Simulation summary

We ran VASP (PBEsol, Makov-Payne) on three-coordinate oxygen vacancy neighboring aluminum in HfO2 at a relative chemical potential Δμ(O) of −3.9 eV and found that its relaxation energy of the first electron is 1.03 eV, its correlation energy U is 0.276 eV and its binding energy is 1.27 eV.

We ran VASP (PBEsol, Makov-Payne) on fourfold Cl beside Ge in Y2O3 at Δμ(O) = −4 eV and found that its relaxation energy of the first electron is 1.42 eV, its optical depth of the first electron is 3.02 eV and its correlation energy U is -0.570 eV.

When Al-adjacent fourfold vacancy in the ZrO2 lattice at a Δμ(O) of −1 eV is calculated with VASP (PBEsol, Makov-Payne), the relaxation energy of the first electron is 1.07 eV and the correlation energy U is 0.0433 eV.